DFT results

Within LDA (VWN), VSSe in P-6m2 is found to have a magnetic moment per atom of 0.05 Bohr magnetons per atom. Within DFT (PBEsol), V3CrO8 in Cmmm (+1% biaxial strain in the (001) plane) is found to have a magnetic moment per atom of 0.41 Bohr magnetons per atom. CuCo in P-3m1 (on the lattice of RhCo) was studied in PW91, where its magnetic moment per atom equals 0.00 Bohr magnetons per atom. PdMnSb in I-4m2 was studied in DFT (PBEsol) (remark: not the ground state), where its magnetic moment per atom equals 0.00 Bohr magnetons per atom. In experiments on PdMnSb (C1b, F-43m), the saturation moment per atom is 1.32 μB. Within WC, NiW₂ in Fm-3m (on the lattice of NiCu2) is found to have a magnetic moment per atom of 0.00 Bohr magnetons per atom. Within DFT (PBEsol), TiAu2 in I4/mmm is found to have a magnetic moment per atom of 0.10 Bohr magnetons per atom. Ba₂RuPbO₆ in P4/mmm was studied in r2SCAN meta-GGA, where its magnetic moment per atom equals 0.29 Bohr magnetons per atom. NaGdNi₆O₈ in R3 was studied in PBE+U, where its magnetic moment per atom equals 0.44 Bohr magnetons per atom. Mg₃Cu₂O₅ in Immm was studied in DFT (PBE), where its magnetic moment per atom equals 0.20 Bohr magnetons per atom. Within DFT-LDA, Co2RuSi in Fm-3m is found to have a magnetic moment per atom of 0.79 Bohr magnetons per atom. AgFeO₂ (silver iron oxide) in R-3m was studied in r2SCAN meta-GGA, where its magnetic moment per atom equals 0.63 Bohr magnetons per atom. BaMnGe₂ in I4/mmm was studied in DFT (PBE), where its magnetic moment per atom equals 0.00 Bohr magnetons per atom. Fe₂Ni₅ in Immm was studied in optB88-vdW, where its magnetic moment per atom equals 1.19 Bohr magnetons per atom. Ba₂FeSnO₆ in Cmmm was studied in DFT (PBEsol), where its magnetic moment per atom equals 0.37 Bohr magnetons per atom. Within DFT (PBE), TiTaNbCo₉ in Amm2 (+1% uniaxial strain along [100]) (remark: doubtful) is found to have a magnetic moment per atom of 0.35 Bohr magnetons per atom. BaSrMn₂O₆ in P-6m2 was studied in DFT-LDA (remark: not the ground state), where its magnetic moment per atom equals 0.59 Bohr magnetons per atom. CoNi₃Cu₈ in Pm-3m (-1.2% biaxial strain in the (110) plane) was studied in DFT (PBE), where its magnetic moment per atom equals 0.14 Bohr magnetons per atom. NiFe in P-6m2 (+1.5% shear strain between [1-100] and [0001]) was studied in TPSS, where its magnetic moment per atom equals 1.57 Bohr magnetons per atom. In the lab, unstrained Fe0.5Ni0.5 (alloy, Fm-3m) shows a saturation moment per atom of 1.56 μB (single crystal, 300 K, disordered, volume magnetization). Co₅Pd₃ in P-6m2 was studied in revPBE, where its magnetic moment per atom equals 1.20 Bohr magnetons per atom. C14 NbCo₂ was studied in PW91, where its magnetic moment per atom equals 0.31 Bohr magnetons per atom. Within DFT (PBE), RhNiGa9 in Pc is found to have a magnetic moment per atom of 0.00 Bohr magnetons per atom. Within DFT (PBEsol), Co₃Ni₅B₄ in Amm2 (-1% biaxial strain in the (001) plane) is found to have a magnetic moment per atom of 0.14 Bohr magnetons per atom. Within PW91, KFe2S6 in Fd-3m (on the lattice of KOs2S6) is found to have a magnetic moment per atom of 0.51 Bohr magnetons per atom. LaMnZn₂ in P4/mmm (-3% uniaxial strain along [100], other dimensions held) was studied in DFT (PBE), where its magnetic moment per atom equals 0.79 Bohr magnetons per atom. Within r2SCAN meta-GGA, Cs₂KMn₃F₉ in R3m is found to have a magnetic moment per atom of 0.33 Bohr magnetons per atom. Within PBE+U, Gd₂Ag₂Pb in P4/mbm is found to have a magnetic moment per atom of 2.95 Bohr magnetons per atom. Within DFT (PBE), VSn₂ in P6₄22 (+3.6% uniaxial strain along [0001], other dimensions held) is found to have a magnetic moment per atom of 0.27 Bohr magnetons per atom. Within DFT (PBE), MnFeOS in Pm is found to have a magnetic moment per atom of 0.00 Bohr magnetons per atom. Within DFT (PBE), Li₄Nb₃Mn₃Te₂O₁₆ in Cm (+2.4% uniaxial strain along [010]) (remark: not the ground state) is found to have a magnetic moment per atom of 0.50 Bohr magnetons per atom. TaVSn₂S₆TeSe in P3m1 was studied in r2SCAN meta-GGA, where its magnetic moment per atom equals 0.10 Bohr magnetons per atom. WCo2 in Fd-3m was studied in DFT (PBEsol), where its magnetic moment per atom equals 0.15 Bohr magnetons per atom. Within DFT-LDA, CuCrTe2 in P-4m2 (+1% uniaxial strain along [100]) is found to have a magnetic moment per atom of 0.75 Bohr magnetons per atom.